{"compound": "aqueous cleavage of the Si-O bond of Si(OH)2-O in the ring Si(OH)2O(Si(OH)2O) (a cluster model of strained SiO2) by HF with H3O⁺", "system": "3 additional explicit water molecules, 1 M preassociated etchant, associative pathway", "method": "r2SCAN-D4/SMD//B3LYP-D4", "remark": "this method missed its lab check", "Gibbs energy of the intermediate relative to the separated reactants (adduct, 25 °C) [kJ/mol]": -11.7}
{"compound": "BAs (F-43m) with a substitutional carbon concentration of 1.1×10²¹ cm⁻³ (3.12% of the arsenic sublattice)", "system": "neutral dopants in a periodic supercell, undoped r2SCAN lattice parameters, without SOC", "method": "TASK on r2SCAN geometries", "remark": "not checked against measurements", "Fermi level below the valence band edge [eV]": 0.424, "Fermi level below the conduction band edge [eV]": 2.002}
{"compound": "bare θ-TaN(0001), ending in Ta", "system": "surface Ta atom (bonded to H and 3 N; level with the adsorbate-free surface's top heavy atom) beside reacted MeOH (split into CH3O (on Ta) and H (on Ta)), surface concentration Γ = 1.12 nm⁻²", "method": "PBEsol ΔSCF on r2SCAN+rVV10 geometries", "remark": "its lab check passed, but had no case like this; the surface is metastable, as it has a lower form; other products may be lower", "core-level Ta 4f7/2 binding-energy shift (relative to the substrate's own line) [eV]": -0.78}
{"compound": "NH₂/NH-terminated β-Si₃N₄(0001) (6.0 NH₂ nm⁻², 6.0 NH nm⁻²)", "system": "band of the bend of CH bonded to two C and Ru (mixed with the skeletal bend at CH bonded to two C and Ru; the 4th highest in wavenumber of 4 such; 6 modes per cell) at the reacting site after the step N-H* + Ru(EtCp)(dmpd) → N-Ru(EtCp)* + Hdmpd (dmpd = 2,4-dimethylpentadienyl), cell area 1.5 nm²", "method": "rev-vdW-DF2", "remark": "such values missed their lab check in r2SCAN+rVV10; the product may have lower forms", "harmonic wavenumber (intensity-weighted mean) [cm-1]": 837}